DFT results

Formula  System  Functional  Remark  Absolute IR intensity A per cell (E-field perpendicular to the surface) [km/mol]
SiO2 (amorphous, surface OH: 4.1 nm⁻²)  band of the rock of CH3 bonded to C (mixed with the N-C stretch of CH2 bonded to C and N; C-C stretch of CH3 bonded to C; the 2nd highest in wavenumber of 3 such; one mode per cell) at the reacting site before the step O-H* + O-Hf(NEtMe)3* → (O)2Hf(NEtMe)2* + HNEtMe (earlier: Hf(NEtMe)4 binds at O-H and loses NEtMe as HNEtMe), computational cell 1.5 nm² in area  r2SCAN+rVV10  not checked against measurements; one small patch, and a learned potential made the glass  0.5
H–Si(100)(2×1) with one Si–H bond per dimer atom  band of the Si-H stretch of SiH bonded to three Si (5 modes per cell) at the reacting site before the step Si-H* + MoOCl4 → Si-MoOCl3* + HCl, computational cell 1.2 nm² in area  rev-vdW-DF2  not checked against measurements  86